[ωB97M-V//ωB97X-D3(BJ)] gaseous SnCpCl3, name: trichloro(cyclopentadienyl)tin (remark: not checked against measurements): first vertical ionization energy = 8.96 eV, IE_ad = 8.51 eV, vertical EA = 0.67 eV, adiabatic electron affinity (AEA) = 2.02 eV, VDE of the anion = 3.40 eV
[r2SCAN on r2SCAN+rVV10 geometries] free-standing (111) slab of polar orthorhombic (Pca21) HfO2 with 5 cation layers, polar along c, each face carrying 3 H2O per 45 Å² cell, with 1 H⁺ fewer on the positive face and 1 more on the negative face (remark: not checked against measurements): surface energy γ (mean of both faces, relative to the crystal and free H2O at 0 K) = 0.0 J m-2, energy with respect to the bulk monoclinic (P21/c) phase and isolated H2O at 0 K = 60.6 meV per cation, ΔE_bulk of the parent phase relative to the m-phase (P21/c) = 61.7 meV per cation, energy change per cell on H2O uptake, relative to the bare film (negative if favourable) = -8.443 eV
[HSE06-D3(BJ)//r2SCAN+rVV10] OH-functionalized amorphous SiO2 at 4.1 OH/nm², etch step (*O)3SiF + FNO(g) → (*O)2SiF2 + *ONO (FNO breaking the Si-O back bond), Si site with initial bond lengths Si-F 1.58 Å and Si-O 1.60, 1.61, 1.63 Å, breaking the 1.60 Å bond, 1.45 nm² cell (remark: not checked against measurements; one patch of a glass that a learned potential made; one site of one small amorphous model; the reference surface relaxed to a lower form; the surface is metastable, as it has a lower form): binding energy of the reactant to the surface (negative if bound) = -0.38 eV, ΔE_rxn from isolated reactants to product = 0.14 eV, ΔE_rxn (separated reactants → product, best site found) = -1.32 eV
[r2SCAN on r2SCAN+rVV10 geometries] bare a-InGaZnO4 surface, surface Zn atom (bonded to 3 O, and to O of the adsorbate; 1.6 Å below the adsorbate-free surface's top heavy atom) beside intact adsorbed Si(OEt)4, adsorption density 0.86 nm⁻² (remark: one small patch, and a learned potential made the glass; at best metastable, as a reacted form is lower): Bader atomic charge q(Zn) in the electronic ground state = 1.32 e, q_Bader(Zn) with the core hole (hole charge included) = 1.91 e
[transition-state theory on optB88-vdW//r2SCAN+rVV10] pristine Mo(110), reaction MoO2(acac)2 → MoO(acac)2* + O* (MoO2(acac)2 = bis(acetylacetonato)dioxomolybdenum) at a full inhibitor layer of butanethiol (bound by BuSH → C4H9S* + ½ H2; 5.9 per nm²), less one molecule per cell,, 1.54 nm² periodic slab, gas held at 10 Pa (remark: not checked against measurements; from a constrained structure, not a true saddle; the inhibitors move aside, over an unknown barrier; the top may be a constrained point on the way into the layer; with estimated vibrations): log10 of the site-normalised net rate (s⁻¹) at 150 °C, parallel reactions not considered = -22.4, log10 of the site-normalised net rate (s⁻¹) at 250 °C, parallel reactions not considered = -18.6, log10 of the site-normalised net rate (s⁻¹) at 350 °C, parallel reactions not considered = -16.0
[rev-vdW-DF2] CH2C(C)CO adsorbate on Ru(10-15): q_Bader(ads) = -1.38 e, work function change upon adsorption at one adsorbate per 1.35 nm² = -0.10 eV, highest harmonic wavenumber of the adsorbate = 3031 cm^-1
[RPBE-D3//r2SCAN+rVV10] HF adsorbed on the hydroxylated anatase TiO2 (001) surface (4.7 terminal OH nm⁻²), intact molecule, surface coverage 0.78 nm^-2 (remark: not checked against measurements; the real surface's reconstruction is left out; at best metastable, as a reacted form is lower in r2SCAN+rVV10): E_ads (negative for stable adsorption) = -0.57 eV
[r2SCAN+rVV10] otherwise H-terminated Si(001)-(2×1), reaction PH2* + H* → PH* + H2(g) (elimination from an adsorbed fragment; the group's H leaves with the other site's H) at the two atoms of one dimer (Ge-PH2 and Ge-H), 2.36 nm² surface cell (remark: its electronic state is in doubt; the path's product lies well above the lowest): ZPE correction to the reaction energy, with separated products as the final state = -0.19 eV
[HSE06] β-Ga2O3 (space group C2/m), Al on Ga's site next to interstitial O, charge -1, spin 1/2, on the Ga site with 6 O at a mean 2.00 Å, about C1 symmetry, nucleus: O with 3 Ga at 1.87 to 1.93 Å and 1 O at 2.13 Å, 2.13 Å from the atom with the most spin (remark: this charge is never the stable one): isotropic hyperfine parameter a for ¹⁷O = -50.1 MHz, ¹⁷O anisotropic hfi parameter (A∥ − a)/2 = -29.4 MHz, ¹⁷O quadrupolar coupling constant CQ = 2.91 MHz, ηQ = 0.19, spin density integrated over the atom's Voronoi cell = 0.162 electrons, integrated s spin density inside the atomic PAW sphere = 0.007 electrons
[rev-vdW-DF2] Rh(acac)3 on the O-covered Rh(111) surface (O coverage 5.1 nm⁻²), 1.57 nm² cell, acac: acetylacetonate (remark: this method missed its lab check on clean surfaces): adsorption energy (negative values indicate binding) = -1.60 eV, adsorption energy penalty vs. the clean surface (positive = weaker binding) = 0.84 eV
[r2SCAN] Ge dangling bond bonded to two Si atoms and one Ge atom near the interface between SiO2 and fully relaxed Si0.5Ge0.5(001), 0.5 Å into the Si0.5Ge0.5 from interface 2, total charge 0, reaction: Ge• + H2 → Ge-H + H (remark: one path at one site in one model; the released atom ends up bonded, not free; the reactants have a lower arrangement; the same calculation in HSE06 missed its lab check): activation barrier in the forward direction = 0.22 eV, ΔE_rxn = -0.71 eV
[HSE06] SrAlSi (space group P-6m2, hexagonal), r2SCAN lattice parameters and atomic positions: average Fermi velocity = 7.06 ×10⁵ m/s
[HSE06] V_O near the SiO2/Si(001) interface, interface 2, depth 0.6 Å into a-SiO2, 2 silicon neighbors (remark: one site in one model): total spin magnetisation in charge state +1 = 1 μ_B, minimum silicon–silicon separation across the vacancy in the +1 charge state = 5.08 Å, max. Hirshfeld spin per atom (Si, q = +1) = 0.64 μ_B
[ωB97X-D3(BJ)] gaseous Ta(OMe), name: methoxotantalum: Ta Hirshfeld charge = 0.07 e, q_Hirshfeld(OMe) = -0.07 e, Hirshfeld atomic spin population of tantalum = 2.00, OCH3 group spin population (Hirshfeld) = 0.00
[PBEsol at r2SCAN's lattice] beta-Si3N4 (space group P6_3/m, hexagonal), Si–Al complex (Si(N)–Al(Si)), C1 geometry, q = +2: average Al–N bond length over 2 bonds to the defect Al = 1.814 Å
[ωB97M-V//ωB97X-D3(BJ)] gas-phase dissociative electron attachment e⁻ + c-C3F6 → C3F5 (SMILES F[C]1C(F)(F)C1(F)F) + F⁻, parent molecule: hexafluorocyclopropane (remark: not checked against measurements): thermodynamic threshold (T = 0 K) = 1.68 eV
[PBEsol (partly with r2SCAN force constants) + T-matrix and Boltzmann transport] GaN, Mg at the Ga position (Mg(Ga)), direction-averaged, defect charge -1, carrier-phonon scattering not included (remark: the same calculation in r2SCAN missed its lab check on dopants that give free carriers; the defect's scattering is probably a little low): lattice thermal conductivity at 300 K for a defect concentration of 1 × 10¹⁷ cm⁻³ = 224 W/(m K), lattice thermal conductivity κL (300 K, 1e18 defects/cm³) = 223 W/(m K), 300 K lattice thermal conductivity at a defect density of 1E19 cm-3 = 211 W/(m K), lattice thermal conductivity κL (300 K, 1e20 defects/cm³) = 156 W/(m K), κ_lat(300 K) at a defect concentration of 1×10²¹ cm⁻³ = 71.3 W/(m K)
[HSE06] 4H-SiC, vacancy–Cl complex (V(C)–Cl(C)), hexagonal–hexagonal C site pair, spin magnetic moment per defect of 1 μB at charge 0 and 0 μB at charge -1 (remark: such barriers missed their lab check, and real ones can be far lower): classical thermal barrier for electron capture from the 1D configuration-coordinate model, starting charge state 0 = 0.01 eV, non-radiative electron-capture barrier by Marcus theory, starting from charge state 0 = 0.01 eV
[scalar-relativistic PBE0] isolated system of one neutral calcium atom and one neutral rhenium atom, lowest-energy state found, classical scattering from the repulsive branch, as a function of c.m. collision energy (remark: not checked against measurements): transport cross-section σtr at E = 100 eV = 4.15 Å², transport cross-section σtr at E = 300 eV = 2.64 Å², transport cross-section σtr at E = 1000 eV = 1.47 Å², transport cross-section σtr at E = 3000 eV = 0.771 Å²
[optB86b-vdW] 6-layer stack of InSe in AbbA BccB CaaC AbbA BccB CaaC stacking, stacking written from the bottom layer up, anion sites capitalized (remark: not checked against measurements): interlayer distance between the facing atomic planes of layers 1 and 2 from the bottom = 3.014 Å, interlayer distance between the facing atomic planes of layers 2 and 3 from the bottom = 3.007 Å, interlayer distance between the facing atomic planes of layers 3 and 4 from the bottom = 3.005 Å, interlayer distance between the facing atomic planes of layers 4 and 5 from the bottom = 3.007 Å, interlayer distance between the facing atomic planes of layers 5 and 6 from the bottom = 3.015 Å
[B3LYP-D4/C-PCM with no outer waters] [TaCl2(OH)3(H2O)] in aqueous solution, octahedral, spin multiplicity 1: shortest bond distance d(Ta–Cl) = 2.452 Å, longest bonded Ta–Cl distance = 2.477 Å, length of the shortest Ta–OH bond = 1.875 Å, longest Ta–OH bond length = 1.918 Å, d(Ta–OH2) = 2.267 Å
[LAK on r2SCAN geometries] a-In-Ga-O (cation ratio In:Ga = 1:1), O atom (bonded to 2 In and 2 Ga at 1.93 to 2.25 Å), undefected host, quenched structure no. 1 (remark: such values missed their lab check; a learned potential made the glass): ¹⁷O quadrupole coupling constant (C_Q) = -2.90 MHz
[r2SCAN] polar orthorhombic (Pca21) ZrO2, (111) film at -1% biaxial strain, single domain, axis 1 the long one and 3 along the polarization as counted from fluorite (remark: not checked against measurements): C44 = 88 GPa, C55 = 91 GPa, C66 = 128 GPa
[CCSD(T)//PBE0-D3(BJ)] gas-phase reaction GeH3Me → GeH2 + CH4 (remark: the same calculation in ωB97M-V missed its lab check): enthalpy of activation at 298 K (one step) = 248.3 kJ/mol
[ωB97X-D3(BJ)] gaseous Hf(SiH3)4⁺, doublet, rearranged, cation of: tetrakis(silyl)hafnium: smallest Hf–Si separation = 2.510 Å
[ωB97M(2)//PBE0-D3(BJ)] the gas-phase reaction P(OEt)3 → P(OH)(OEt)2 + C2H4 (remark: not checked against measurements): ΔH_298K for the reaction = 63.8 kJ/mol
[scalar-relativistic r2SCAN] an isolated pair of neutral H and Ge atoms, lowest electronic state found: energy of the highest occupied orbital at an internuclear distance of 0.05 Å = -6.23 eV, energy of the highest occupied orbital at an internuclear distance of 0.07 Å = -6.20 eV, energy of the highest occupied orbital at an internuclear distance of 0.1 Å = -6.17 eV, energy of the highest occupied orbital at an internuclear distance of 0.125 Å = -6.15 eV, energy of the highest occupied orbital at an internuclear distance of 0.15 Å = -6.11 eV, energy of the highest occupied orbital at an internuclear distance of 0.2 Å = -6.06 eV
[r2SCAN] alpha-Al2O3 (space group R-3c, rhombohedral), Rh at the Al position (Rh(Al)), net spin moment: 2 μB for charge -2, 1 μB for charge -3 (remark: one charge is never the lowest (negative U); this method missed its lab check): E(3−/2−) - E_VBM = 7.15 eV, E_CBM - E(3−/2−) = 0.00 eV
[rev-vdW-DF2] the reaction Ti(NH2)I2* → Ti(NH)I2* + H* on N/Ti-terminated TiN(100) (remark: this method missed its lab check): activation barrier relative to the adsorbed reactant = 0.95 eV
[harmonic transition-state theory on r2SCAN+rVV10//rev-vdW-DF2] the reaction AlH(CH3)2I* → AlH(CH3)2* + I* on Al-terminated θ-CuAl2(001) (remark: the same calculation in rev-vdW-DF2 missed its lab check on barriers): 200 °C forward rate constant, log10(k/s⁻¹) = 13.0, 300 °C forward rate constant, log10(k/s⁻¹) = 13.1, 400 °C forward rate constant, log10(k/s⁻¹) = 13.0, base-10 logarithm of the per-site reverse rate constant in s⁻¹ at 300 °C and unit coverages = 10.9
[binary-encounter-Bethe (BEB) theory on Hartree-Fock orbitals with an ωB97M-V threshold] gaseous GaFBr, name: bromofluorogallium (remark: not checked against measurements): maximum total electron ionization cross section σ_max = 7.43 Å², electron energy at the ionization cross section maximum = 76 eV
[RPBE-D3//r2SCAN+rVV10] InMe3 adsorbed on a free monolayer of WS2, intact molecule, surface coverage 0.72 nm^-2 (remark: not checked against measurements): E_ads (negative for stable adsorption) = -0.63 eV